DFT results

amorphous In-Ga oxide (In:Ga = 3:1), O atom (bonded to 3 In; 3.87 Å from the defect) at an O vacancy (charge +2; the missing O was bonded to 3 In and 1 Ga; nearest metals In at 2.0 Å, In at 2.0 Å, Ga at 2.2 Å, In at 2.6 Å and Ga at 3.7 Å) by HSE06 on r2SCAN geometries (remark: such values missed their lab check; a learned potential made the glass) → nuclear quadrupole coupling constant C_Q of ¹⁷O 5.22 MHz
reaction CHCCHCC* → CCCHCC* + H* on ScSi(010) by non-spin-polarized r2SCAN+rVV10//rev-vdW-DF2 (remark: the same calculation in rev-vdW-DF2 missed its lab check; these minima needn't be the lowest) → E_a,fwd (from the adjacent pre-TS minimum) 0.994 eV, activation energy for the back reaction from the local minimum just after the saddle point 0.198 eV
β-Si3N4 [P63/m, no. 176], Hf_Si-Al_Si complex, charge 0, spin 1/2, about Cs symmetry, nucleus: N with 1 Si at 1.72 Å, 1 Al at 1.86 Å and 1 Hf at 2.02 Å, with the most spin by hybrid DFT (HSE06) → ¹⁴N A-tensor eigenvalue of smallest magnitude -13.1 MHz, ¹⁴N principal hyperfine coupling constant (middle by magnitude) -13.6 MHz, largest-magnitude principal value of the ¹⁴N hyperfine tensor 86.7 MHz, core-polarization contribution to the ¹⁴N isotropic hyperfine coupling constant -33.1 MHz
O interstitial in an amorphous In-Zn mixed oxide (In:Zn = 2:1 by moles of metal), at a site where it rests at charge 0 as a peroxide ion, with O bonded to In at 2.16 Å, In at 2.36 Å, In at 2.43 Å, In at 2.57 Å, and O bonded to In at 2.20 Å, In at 2.31 Å by DD-PBE0 (remark: a learned potential made the glass; not checked against measurements, and a related check on crystals missed; one site in one model; includes a lasting rearrangement of the glass) → E_CBM - E(0/2-) 0.89 eV, E(0/2-) - E_VBM 1.65 eV
C-doped BP (F-43m, 6.7×10²⁰ cm⁻³, 1.56% of P sites substituted), neutral dopants arranged periodically, fixed undoped r2SCAN cell, without spin-orbit interaction by LAK on r2SCAN geometries (remark: the same calculation in HSE06 missed its lab check) → calculated bandgap shift upon doping, measured between the host-like band edges -0.018 eV
amorphous oxide of Ga and Zn in the atomic ratio 5:1, O atom (bonded to 3 Ga and 1 Zn; 3.54 Å from the defect) at interstitial H (charge -1; as a hydroxyl; nearest metals Ga at 2.4 Å, Ga at 2.5 Å, Ga at 2.6 Å, Ga at 2.6 Å and Ga at 2.9 Å) by DFT (r2SCAN) (remark: such values missed their lab check; a learned potential made the glass; metals trap two of the electrons; includes a lasting rearrangement of the glass; the sign means little, as η is near 1) → nuclear quadrupole coupling constant C_Q of ¹⁷O 2.57 MHz, EFG asymmetry parameter η 0.96
amorphous multicomponent oxide with In, Ga and Zn cations in a mole ratio of 1:4:1, O atom (bonded to 2 Ga and 2 Zn; 2.97 Å from the defect) at interstitial H (charge +1; as a hydroxyl; nearest metals Ga at 2.3 Å, Ga at 2.4 Å, Zn at 2.5 Å, Zn at 2.6 Å and Ga at 3.1 Å) by HSE06 on r2SCAN geometries (remark: such values missed their lab check; a learned potential made the glass) → nuclear quadrupole coupling constant C_Q of ¹⁷O 4.46 MHz
amorphous Al2O3 on an amorphous In3GaZn2O8 substrate, In atom (bonded to 5 O at 2.04 to 2.48 Å; 4.1 Å from the defect's centre; 1.1 Å into the amorphous In3GaZn2O8 from the interface) at an O vacancy with added H (charge +3; 1.2 Å into the amorphous In3GaZn2O8 from the interface) in a stack by r2SCAN ΔSCF on HSE06 geometries (remark: atoms' shifts narrowly missed their lab check; one small model of the interface; includes a wider rearrangement of the stack; atoms move off their sites; the passivant doesn't stay bonded at the defect; a final state kept from drawing electrons into an empty level) → In 3d core-level shift with respect to the mean binding energy in the interior of a-In3GaZn2O8 without the defect 1.20 eV
extra oxygen atom in an interstitial position near the boundary between HfO2 (amorphous) and WSe2 (monolayer), 0.2 Å into the monolayer WSe2 from interface 1, bonded to 1 Hf + 1 Se at charge 0, bonded to 3 Hf at charge -2 by HSE06+D3(BJ) (remark: one site in one model; a metastable level; this method missed its lab check) → trap energy above the valence band of 1L WSe2, 0/-1 transition 1.15 eV, (0/-1) CTL below the CBM of monolayer WSe2 0.60 eV, ε(0/-1) − E_VBM, a-HfO2 3.52 eV, E_CBM(a-HfO2) − ε(0/-1) 2.04 eV
4H-SiC [P63mc], vanadium (V, which isn't a vacancy) on Si's site next to interstitial H, 4H polytype, charge 0, spin 1, on the quasi-cubic site of Si, about Cs symmetry, nucleus: V with 1 H at 1.74 Å and 5 C at 1.97 to 2.54 Å, part of the defect and with the most spin by DD-PBE0 on HSE06 geometries → spin density integrated over the atom's Voronoi cell 1.720 electrons
γ-InSe (R3m) with Si on 6.25% of the In sites (1.1×10²¹ cm⁻³), bulk layered crystal, periodic array of neutral dopants, site beside 3 Se and 1 In (in its layer's upper half, along z), at the undoped r2SCAN+rVV10 lattice, site symmetry 3m by r2SCAN on r2SCAN+rVV10 geometries (remark: the same calculation in HSE06 missed its lab check; another form is close in energy, and other methods may prefer it) → SOC-induced change in the optical effective mass (undoped host, rigid-band approximation, same electron concentration) 1 %
amorphous oxide of Ga and Zn in the atomic ratio 1:1, O atom (bonded to 1 Ga and 2 Zn; 3.83 Å from the defect) at interstitial H (charge +1; as a hydroxyl; nearest metals Zn at 2.5 Å, Ga at 2.5 Å, Zn at 2.5 Å, Zn at 2.6 Å and Ga at 2.8 Å) by LAK on r2SCAN geometries (remark: such values missed their lab check; a learned potential made the glass; includes a lasting rearrangement of the glass) → nuclear quadrupole coupling constant C_Q of ¹⁷O 4.64 MHz
the gas-phase dissociation MoO2(NH2)(iPr-amd) → MoO(NH2)(iPr-amd) + O, iPr-amd: N,N'-diisopropylacetamidinato by B2GP-PLYP-D3(BJ)//ωB97X-D3(BJ) (remark: not checked against measurements) → BDE(0 K) 6.07 eV
amorphous In-Ga-Zn oxide (In:Ga:Zn = 2:1:1), In atom (neighbours O at 2.13, 2.19, 2.20, 2.23 and 2.25 Å; H at 1.79 Å; nearest metal In at 2.93 Å; 1.79 Å from the defect) at an O vacancy holding two H (charge 0; as two H on metals; the missing O was bonded to 1 In, 2 Ga and 1 Zn; nearest metals Ga at 1.7 Å, Zn at 1.8 Å, In at 2.2 Å, Ga at 3.1 Å and In at 3.7 Å) by HSE06 ΔSCF on r2SCAN geometries (remark: not checked against measurements; a learned potential made the glass) → In 3d core-level binding energy shift relative to the In average in the defect-free film -0.14 eV
rock salt MgO, Rh_Mg, charge -1, spin 1, about Oh symmetry by DD-PBE0 on HSE06 geometries → sum of Mg atomic spin populations 0.00 electrons, sum of O atomic spin populations 0.34 electrons, sum of Rh atomic spin populations 1.67 electrons
p(2×2) asymmetric-dimer reconstruction of clean Ge(100), C atom (in CH3; bonded to 3 H, and to Ge of the surface; one of 2 alike) of the adsorbed product of the step InMe2* → InMe* + Me* (earlier: InMe3 dissociates at its bond to Me), at a coverage of 0.78/nm² by r2SCAN+rVV10 (remark: the product may have lower forms) → interatomic distance between bonded C and H atoms 1.09 Å, adsorbate–substrate bond distance d(C–Ge) 1.97 Å, z coordinate relative to the highest non-hydrogen atom of the slab without adsorbate 1.4 Å